Computed values

isolated Si adatom on Cu(110) / transition-state theory on r2SCAN+rVV10 (remark: this method missed its lab check on barriers) / rate constant k_hop(25 °C) per path, easiest direction 1e+07 s⁻¹ / rate constant k_hop(100 °C) per path, easiest direction 1.4e+08 s⁻¹ / rate constant k_hop(250 °C) per path, easiest direction 2.7e+09 s⁻¹ / rate constant k_hop(400 °C) per path, easiest direction 1.4e+10 s⁻¹